DFT results

In experiments on bulk GaSb (sphalerite, F-43m), the band gap is 0.7 eV. r²SCAN predicts that gallium(III) antimonide (110) (17.3 Å thick layer) has a calculated band gap of 0.7 eV.

In the lab, MnAs (P63/mmc) shows a density of 6.18 g/cm³. GGA-PBEsol gives MnAs (Pnma) a lattice constant a of 5.405 Å, a lattice constant b of 3.365 Å, a lattice constant c of 5.962 Å, a density of 7.954 g/cm³, a mean distance to the nearest neighbour of 2.331 Å and a shortest distance between two atoms of 2.331 Å.

PBE+D3(BJ) predicts that the (010) surface of orthorhombic ZnSiN2 (Pna21) (15.8 Å film) has an ionization energy of 6.0 eV.

HSE06@PBE predicts that LS2 (Ccc2) has a calculated widest gap near the Fermi level of 7.074 eV and a calculated gap between filled and empty levels of 7.074 eV.

GGA-PBE gives the (010) surface of KCdCl3 (Pnma) (4.1 Å film) an electron affinity of 3.3 eV.

GGA-PBE predicts that Al2NP (11-20) (R3m) (3.4 Å thick layer) has a mean distance to the nearest neighbour of 1.935 Å, a distance between the film's outermost nuclei of 2.659 Å and a shortest distance between two atoms of 1.810 Å.

HSE predicts that the (110) surface of CuAlTe2 (I-42d) (8.5 Å film) has an electron affinity of 4.0 eV.

GGA-PBEsol gives TaAsP (Cm) a mean distance from Ta to its 11 nearest neighbours of 2.790 Å.

PET-OMat-S+D3(BJ) (machine-learned potential) gives InGa5Se6 (Cm) a volume of 25 Å³/atom.

vdW-DF-C09 gives hafnium zirconate (110) (I41/a) (3.6 Å thick layer) an electron affinity of 2.5 eV.

GGA-PBE predicts that Ti2HfMoC4 (P2/m) has a density of states within about 0.4 eV of the Fermi level of 0.357 states/eV per atom.

PBE+D3(BJ) gives Mg7Ge7C2N12 (R-3) (far pair) a net spin moment of the cell of 2 μB and a largest spin moment on one atom of 0.264 μB.

GGA-PBEsol gives the (110) surface of NiCu3 (Pmmm) (6.1 Å film) a work function of 5.0 eV.

EAM (force field) gives CoNi2Cu2 (110) (I4/mmm) (5.2 Å thick layer) a surface energy of 1.8 J/m2.

r²SCAN gives ramsdellite manganese(IV) oxide (100) (Pnma) (18.1 Å thick layer) (remark: not the ground state; doubtful: it includes the strain energy of another functional's geometry) a surface energy of 1.3 J/m2.

GGA-PBE predicts that L12 Pt3Zn (111) (Pm-3m) (8.9 Å thick layer) has a work function of 5.2 eV.

GGA-PBE predicts that ZrTiN2 (11-20) (P-6m2) (9.1 Å thick layer) has a work function of 3.5 eV.

PBE+D3 gives a neutral As vacancy in KHgAs (P63/mmc) (24-atom cell, from the pure elements) (remark: doubtful: it includes the strain energy of another functional's geometry) a defect formation energy of 1.4 eV.

PET-OMat-S (machine-learned potential) gives TiVSi4 (001) (P2/c) (4.1 Å thick layer) a surface energy of 2.2 J/m2.

GGA-PBE gives the (10-11) surface of IrPd (R-3m) (9.5 Å film) a density of states within about 0.2 eV of the Fermi level of 1.404 states/eV per atom.

GGA-PBEsol gives Ba4Zr2HfPbO12 (I4/mmm) (remark: doubtful) a hole mass (harmonic mean over directions) of 1.437 m_e.

When Nb2O5 (phase not stated) is measured, the ionisation energy is 7.79 eV. GGA-PBE predicts that R-diniobium pentoxide (110) (C2/m) (11.0 Å thick layer) has an ionization energy of 6.6 eV.

HSE gives S incorporated on the Br sublattice in H2Cd2O2BrCl (P3m1) (25% S doping) a calculated widest gap near the Fermi level of 1.904 eV and a calculated gap between filled and empty levels of 0.000 eV.

GGA-PBEsol gives P substituting for O (4-fold site) in Be4TeO7 (F-43m) (1 in 28) (remark: doubtful: the moment doesn't fit the electron count, so bands are partly filled on this k-mesh) a calculated widest gap near the Fermi level of 0.735 eV and a calculated gap between filled and empty levels of 0.000 eV.